Calculations on Hf2Ti2NbN5 in Cm (-1% [001] uniaxial strain) with DFT (PBEsol) yield a D(E) averaged from about 0.2 eV below to about 0.2 eV above EF of 0.310 states/eV per atom, an E(ε) − E(0) of 1.731 meV/atom and a σ_uniaxial (tensile > 0) of -5.349 GPa.
Calculations on ZrTi4N5 in I4/m with optB88-vdW yield a D(E) averaged from about 0.2 eV below to about 0.2 eV above EF of 0.435 states/eV per atom.